Computed values

Calculations on the product complex of the gas-phase ligand exchange Ru(acac)2(CO)2 + SiH(CH3)3 → RuH(acac)(CO)2 + Si(CH3)3(OC(CH3)(CHC(CH3)(O))) (singlet; acac: acetylacetonate) with r2SCAN-D4//ωB97X-D3(BJ) (remark: not checked against measurements) yield an enthalpy relative to the separated reactants at 298 K of -24.6 kJ/mol. With PBE0-D3(BJ)//ωB97X-D3(BJ), we obtain for the pre-reaction complex of the gas-phase ligand exchange YCl3 + AlH(CH3)2 → YHCl2 + Al(CH3)2Cl (calculated as a singlet) (remark: not checked against measurements) an enthalpy relative to the separated reactants at 298 K of -139.8 kJ/mol. With PBE0-D3(BJ)//ωB97X-D3(BJ), we obtain for the reactant adduct Sn(N(CH3)2)4···CH3 of the gas-phase abstraction leading to Sn(CH3NCH2)(N(CH3)2)3 + CH4 (multiplicity: doublet) (remark: not checked against measurements) an enthalpy relative to the separated reactants at 298 K of -7.5 kJ/mol. Calculations on the Ta(NH2)3Cl2···NH3 precursor complex on the gas-phase protolysis pathway to Ta(NH2)4Cl + HCl (calculated as a singlet) with r2SCAN-D4//ωB97X-D3(BJ) (remark: not checked against measurements) yield an enthalpy relative to the separated reactants at 298 K of -78.0 kJ/mol. With ωB97M-V//ωB97X-D3(BJ), we obtain for the product complex of the gas-phase reaction MoO2(acac)2 + SiH(NH2)3 → MoH(O)2(acac) + Si(NH2)3(OC(CH3)(CHC(O)(CH3))) (singlet; second reactant: a molecular model of a hydride on nitride; surface modeled: silicon nitride; acac: acetylacetonate) (remark: not checked against measurements) an enthalpy relative to the separated reactants at 298 K of -47.7 kJ/mol. With PBE0-D3(BJ)//ωB97X-D3(BJ), we obtain for the Ta(CH3)2Cl3···HCl precursor complex on the gas-phase protolysis pathway to Ta(CH3)Cl4 + CH4 (calculated as a singlet) (remark: not checked against measurements) an enthalpy relative to the separated reactants at 298 K of -13.7 kJ/mol. Calculations on the reactant complex of the gas-phase abstraction Ni(dmap)2 + CH3 → Ni(CH3N(CH2)CH2CH(CH3)O)(dmap) + CH4 (doublet; dmap: 1-dimethylamino-2-propoxide) with PBE0-D3(BJ)//ωB97X-D3(BJ) (remark: not checked against measurements) yield an enthalpy relative to the separated reactants at 298 K of -10.7 kJ/mol. Calculations on the reactant complex of the gas-phase silylation MoI4 + SiH2Cl2 → Mo(SiHCl2)I3 + HI (triplet) with ωB97M-V//ωB97X-D3(BJ) (remark: not checked against measurements) yield an enthalpy relative to the separated reactants at 298 K of -10.8 kJ/mol. Calculations on the encounter complex of Co(acac)2 and CH3CH(CH3)OH prior to gas-phase protonolysis of an acac ligand, forming Co(CH3CH(CH3)O)(acac) + Hacac (quartet; Hacac: acetylacetone (enol), acac: acetylacetonate) with ωB97M-V//ωB97X-D3(BJ) (remark: not checked against measurements) yield an enthalpy relative to the separated reactants at 298 K of -36.1 kJ/mol. Calculations on the post-reactive complex for Hf(C2H5)Cl3 + Zn(C2H5)2 → Hf(C2H5)2Cl2 + Zn(C2H5)Cl (ligand exchange, gas phase) (calculated as a singlet) with PW6B95-D3(BJ)//ωB97X-D3(BJ) (remark: not checked against measurements) yield an enthalpy relative to the separated reactants at 298 K of -38.5 kJ/mol. With PBE0-D3(BJ)//ωB97X-D3(BJ), we obtain for the reactant complex of the gas-phase protolysis Ga(C2H5)3 + PH3 → Ga(C2H5)2(PH2) + C2H6 (singlet) (remark: not checked against measurements) an enthalpy relative to the separated reactants at 298 K of -40.1 kJ/mol. Calculations on the reactant complex of the gas-phase ligand exchange Rh(hfac)(CO)2 + AlCl3 → RhCl(CO)2 + Al(hfac)Cl2 (singlet; hfac: hexafluoroacetylacetonate) with ωB97M-V//ωB97X-D3(BJ) (remark: not checked against measurements) yield an enthalpy relative to the separated reactants at 298 K of -84.9 kJ/mol. Calculations on the pre-reaction complex of the gas-phase oxidative addition CoCl2 + CH3OH → CoH(CH3O)Cl2 (quartet state) with PBE0-D3(BJ)//ωB97X-D3(BJ) (remark: not checked against measurements) yield an enthalpy relative to the separated reactants at 298 K of -87.8 kJ/mol. Calculations on the pre-reaction complex of the gas-phase ligand exchange AlF3 + BBr3 → AlBrF2 + BBr2F (calculated as a singlet) with r2SCAN-D4//ωB97X-D3(BJ) (remark: not checked against measurements) yield an enthalpy relative to the separated reactants at 298 K of -47.0 kJ/mol. Calculations on the product complex of the gas-phase reaction MoO2(acac)2 + Si(NH2)3 → MoO(acac)2 + Si(O)(NH2)3 (doublet; second reactant: a molecular model of a K centre, which is a threefold Si with an unpaired electron; surface modeled: silicon nitride; acac: acetylacetonate) with PBE0-D3(BJ)//ωB97X-D3(BJ) (ωB97X-V for some structures) (remark: not checked against measurements) yield an enthalpy relative to the separated reactants at 298 K of -346.5 kJ/mol. Calculations on the reactant-side complex in the gas-phase protolytic ligand exchange IrCl3 + (CH3)2NNH2 → Ir(CH3N(CH3)NH)Cl2 + HCl (S = 1) with PW6B95-D3(BJ)//ωB97X-D3(BJ) (remark: not checked against measurements; strong spin-orbit coupling is left out) yield an enthalpy relative to the separated reactants at 298 K of -171.3 kJ/mol.